When a (100)-oriented Zr2Au2In surface (#127) (top layer Au, then Zr) is calculated with DFT (r2SCAN), the WF is 4.37 eV. When a (001)-oriented Fe2Pd3Au surface (#123) (top layer Pd, then Fe) is calculated with DFT (r2SCAN), the WF is 4.65 eV. When the (100) surface of Cs (Im-3m) (ending in Cs over Cs) is calculated with DFT (r2SCAN), the WF is 1.89 eV. Experimentally, Cs (Im-3m) has a work function of 1.93 eV (average of reported values). When the (001) surface of Ti2Pt2AlSb (I-42d) (ending in 2 Pt over Ti2AlSb) is calculated with DFT (r2SCAN), the WF is 4.40 eV. When a (001)-oriented La2RuIr3P4 surface (#115) (top layer half a plane of La, then P) is calculated with DFT (r2SCAN), the WF is 1.67 eV. We ran DFT (r2SCAN) on a (101)-oriented SrAuZn3 surface (#107) (top layer half a plane of Sr, then Zn and Au) and found that its WF is 2.86 eV. When the (10-11) surface of Zr5Sn3N (P63/mcm) (ending in half a plane of ZrSn over ZrSn and Zr) is calculated with DFT (r2SCAN), the WF is 3.65 eV. When a (100)-oriented YbMn4Al8 surface (#139) (top layer YbAl4, then Al) is calculated with DFT (r2SCAN), the WF is 4.22 eV. When a (110)-oriented Ag3Sn surface (#225) (top layer Ag3Sn, then Ag3Sn) is calculated with DFT (r2SCAN), the WF is 4.47 eV. When a (111)-oriented YAl2 surface (#227) (top layer half a plane of Y, then Al) is calculated with DFT (r2SCAN), the WF is 3.50 eV. When a (001)-oriented surface of Cu3V2O9(O2) (#12) (top layer half a plane of O, then 2 O, V and O) is calculated with DFT (r2SCAN), the WF is 7.05 eV. We ran DFT (r2SCAN) on a (001)-oriented Ba5In2Bi surface (#140) (top layer half a plane of Bi, then 2 Ba) and found that its WF is 2.86 eV.